DFT results

Q: What does GGA-PBEsol give for a single Co adatom on the Cu_0.75Ag_0.25 top layer of Cu(111) (remark: not checked against measurements; the added element's arrangement is assumed)?
A: The activation energy for adatom hopping along the easiest direction is 0.523 eV.

Q: What does GGA-PBEsol give for Co/Ru(2 ML)/Ir(111) (single adatom, pseudomorphic film) (remark: not checked against measurements; the added element's arrangement is assumed)?
A: The activation energy for adatom hopping along the easiest direction is 0.364 eV.

Task: estimate the rev-vdW-DF2 result for In adatom on clean anatase-TiO2(101), single-adatom limit (remark: the same calculation in r2SCAN+rVV10 missed its lab check on barriers).
Answer: activation energy for adatom hopping along the easiest direction 0.350 eV and hopping barrier in the direction with the second-lowest diffusion barrier 0.781 eV

Task: estimate the r2SCAN+rVV10 result for one adsorbed Mn atom on a (111)-oriented Ni substrate compressed by 1.5% along both in-plane directions (remark: not checked against measurements).
Answer: activation energy for adatom hopping along the easiest direction 0.067 eV

Task: estimate the r2SCAN+rVV10 result for a lone Cr ad-atom directly on GaN(10-10), with no layer in between (remark: this method missed its lab check on barriers; a lower site may have been missed; the adatom is metastable, as it's lower once it enters or rearranges the surface; assumes that the spin changes freely along the path).
Answer: activation energy for adatom hopping along the easiest direction 0.387 eV and hopping barrier in the direction with the second-lowest diffusion barrier 1.225 eV

Task: estimate the r2SCAN+rVV10 result for a single Pd adatom on Rh(100) (remark: this method missed its lab check on barriers; the program warned about an electronic state).
Answer: activation energy for adatom hopping along the easiest direction 0.794 eV

Task: estimate the GGA-PBEsol result for a single Ni adatom on monolayer h-BN under 3% of biaxial tension (remark: the same calculation in r2SCAN+rVV10 missed its lab check on barriers).
Answer: activation energy for adatom hopping along the easiest direction 0.301 eV

Task: estimate the r2SCAN+rVV10 result for a single Sn adatom on monolayer MoTe2 (remark: this method missed its lab check on barriers; a lower route may have been missed; functionals disagree on its spin).
Answer: activation energy for adatom hopping along the easiest direction 0.141 eV

Task: estimate the RPBE result for one adsorbed Mn atom on a (110)-oriented Ta substrate compressed by 3% along both in-plane directions (remark: not checked against measurements).
Answer: activation energy for adatom hopping along the easiest direction 0.274 eV

Q: What does GGA-PBEsol give for a single Ni adatom on Ru(0001) under 1.5% of biaxial compression (remark: not checked against measurements)?
A: The activation energy for adatom hopping along the easiest direction is 0.233 eV.

Task: estimate the r2SCAN+rVV10 result for Hf_1 on Zn(0001) (remark: this method missed its lab check on barriers).
Answer: activation energy for adatom hopping along the easiest direction 0.846 eV

Q: What does r2SCAN+rVV10 give for a single Ir adatom on Nb(100) (remark: this method missed its lab check on barriers)?
A: The activation energy for adatom hopping along the easiest direction is 2.143 eV and the adatom–surface atom exchange barrier, E_ex is 1.464 eV.

Q: What does HSE06//r2SCAN+rVV10 give for a single Pt adatom on monolayer WS2 (remark: the same calculation in r2SCAN+rVV10 missed its lab check on barriers)?
A: The activation energy for adatom hopping along the easiest direction is 0.464 eV.

Task: estimate the rev-vdW-DF2 result for a lone Ni ad-atom directly on InP(110), with no layer in between (remark: the same calculation in r2SCAN+rVV10 missed its lab check on barriers; the adatom is metastable, as it's lower once it enters or rearranges the surface; it lies within the top layers, so is no ordinary adatom).
Answer: activation energy for adatom hopping along the easiest direction 0.447 eV and hopping barrier in the direction with the second-lowest diffusion barrier 1.333 eV

Task: estimate the HSE06//r2SCAN+rVV10 result for a single In atom adsorbed on 4H-SiC(0001) whose top-layer Si atoms each carry one H (remark: the same calculation in r2SCAN+rVV10 missed its lab check on barriers).
Answer: activation energy for adatom hopping along the easiest direction 0.008 eV

Task: estimate the RPBE result for Nb_1 on Ag(111) (remark: the same calculation in r2SCAN+rVV10 missed its lab check on barriers).
Answer: activation energy for adatom hopping along the easiest direction 0.014 eV

Task: estimate the rev-vdW-DF2 result for a single Sb adatom on Si(111), with one F on each top Si atom (remark: the same calculation in r2SCAN+rVV10 missed its lab check on barriers; the adatom is metastable, as it's lower once it enters or rearranges the surface; an idealized termination).
Answer: activation energy for adatom hopping along the easiest direction 0.012 eV

Task: estimate the RPBE result for a single Co adatom on Mo(110) with Mg in a quarter of its top layer (remark: not checked against measurements; functionals disagree on its spin; the added element's arrangement is assumed).
Answer: activation energy for adatom hopping along the easiest direction 1.128 eV

Q: What does rev-vdW-DF2 give for a single Ru adatom on monolayer MoSe2 (remark: the same calculation in r2SCAN+rVV10 missed its lab check on barriers)?
A: The activation energy for adatom hopping along the easiest direction is 1.037 eV.

Task: estimate the rev-vdW-DF2 result for a single O adatom on the uncovered wurtzite ZnO(10-10) surface (remark: the same calculation in r2SCAN+rVV10 missed its lab check on barriers; the search for paths was incomplete; assumes that the spin changes freely along the path).
Answer: activation energy for adatom hopping along the easiest direction 0.756 eV

Task: estimate the RPBE result for a lone Ti ad-atom directly on NiAl(110), with no layer in between (remark: the same calculation in r2SCAN+rVV10 missed its lab check on barriers).
Answer: activation energy for adatom hopping along the easiest direction 0.383 eV and hopping barrier in the direction with the second-lowest diffusion barrier 0.591 eV

Task: estimate the r2SCAN+rVV10 result for a single Co adatom on two layers of pseudomorphic Ni on Co(0001) (remark: not checked against measurements; the added element's arrangement is assumed).
Answer: activation energy for adatom hopping along the easiest direction 0.073 eV

Task: estimate the RPBE result for a single Si adatom on bare TiC(100) (remark: the same calculation in r2SCAN+rVV10 missed its lab check on barriers).
Answer: activation energy for adatom hopping along the easiest direction 0.184 eV

Q: What does RPBE give for one adsorbed Ni atom on a (0001)-oriented Ti substrate compressed by 1.5% along both in-plane directions (remark: not checked against measurements)?
A: The activation energy for adatom hopping along the easiest direction is 0.158 eV.

Q: What does GGA-PBEsol give for F_1 on Hf(0001) (remark: the same calculation in r2SCAN+rVV10 missed its lab check on barriers)?
A: The activation energy for adatom hopping along the easiest direction is 0.317 eV.

Task: estimate the rev-vdW-DF2 result for an individual H adatom on a bare (100)-oriented cubic TaN substrate with structural distortion (remark: the same calculation in r2SCAN+rVV10 missed its lab check on barriers; a soft, vacancy-free slab, unlike the real crystal).
Answer: activation energy for adatom hopping along the easiest direction 0.669 eV and hopping barrier in the direction with the second-lowest diffusion barrier 0.734 eV

Q: What does RPBE give for one adsorbed Mo atom on a (111)-oriented Pt substrate compressed by 1.5% along both in-plane directions (remark: not checked against measurements)?
A: The activation energy for adatom hopping along the easiest direction is 0.274 eV.

Task: estimate the HSE06//r2SCAN+rVV10 result for one oxygen atom adsorbed on a 1T-phase PtS2 monolayer (remark: the same calculation in r2SCAN+rVV10 missed its lab check on barriers).
Answer: activation energy for adatom hopping along the easiest direction 2.542 eV

Q: What does RPBE give for Hf_1 on W(110) (remark: the same calculation in r2SCAN+rVV10 missed its lab check on barriers)?
A: The activation energy for adatom hopping along the easiest direction is 0.494 eV.

Q: What does rev-vdW-DF2 give for one silicon atom adsorbed on a 1T-phase ZrS2 monolayer (remark: the same calculation in r2SCAN+rVV10 missed its lab check on barriers)?
A: The activation energy for adatom hopping along the easiest direction is 0.529 eV.

Q: What does r2SCAN+rVV10 give for a single Sb adatom on Al(100) (remark: this method missed its lab check on barriers)?
A: The activation energy for adatom hopping along the easiest direction is 0.758 eV.

Task: estimate the GGA-PBEsol result for a single Ru adatom on monolayer WSe2 under 3% of biaxial tension (remark: the same calculation in r2SCAN+rVV10 missed its lab check on barriers).
Answer: activation energy for adatom hopping along the easiest direction 1.164 eV